Computed values

Task: estimate the HSE06 result for SrFeIrO6 (P312).
Answer: calculated bandgap 1.4 eV

Q: What does r²SCAN give for Zn4TeS3 (P-43m)?
A: The modulus of rigidity is 32 GPa and the elastic modulus is 83 GPa.